Calculated properties

1. MoS2, sheet, +2.4% biaxial strain in its plane: RPBE calculated band gap 1.01 eV